formula, space group, system, method, remark, E_form [eV atom⁻¹]
LiBiCl4, C2/m, -, DFT (LDA), -, -1.51
TiSnSe4, C2/m, "nanosheet, 1-layer", DFT-PBEsol, doubtful: it includes the strain energy of another functional's geometry, -0.66